rev-vdW-DF2 gives bond scission in SiH$_2$OCH(CH$_3$)$_2$* giving CH$_3$CH(CH$_3$)O* and SiH$_2$* on C49-TiSi$_2$(021) terminated by Si atoms (lattice constants a < c < b) a length of the breaking O-Si bond in the transition state of 2.25 Å, a magnitude of the imaginary vibrational wavenumber at the saddle point, slab kept rigid of 89 cm-1, a net QTAIM charge on the adsorbate in the transition state of -0.89 e and a ΔZPE‡ (forward) of -0.03 eV.
rev-vdW-DF2 gives the reaction cyclo[C(CF3)CHC(CF3)OSiHO]* → SiHOC(CF3)(CHC(CF3)(O))* on Cu(111) a length of the breaking O-Si bond in the transition state of 2.71 Å, a magnitude of the imaginary vibrational wavenumber at the saddle point, slab kept rigid of 70 cm-1, a net QTAIM charge on the adsorbate in the transition state of -0.64 e and a ΔZPE‡ (forward) of -0.06 eV.
rev-vdW-DF2 predicts that the reaction SiH2OCH(CH2N(CH3)2)(CH3)* → dmap* + SiH2* on Ni/Si-terminated NiSi(010) (axes b < a < c) (dmap: 1-dimethylamino-2-propoxide) has a length of the breaking O-Si bond in the transition state of 2.11 Å, a magnitude of the imaginary vibrational wavenumber at the saddle point, slab kept rigid of 121 cm-1, a net QTAIM charge on the adsorbate in the transition state of -0.55 e and a ΔZPE‡ (forward) of -0.02 eV.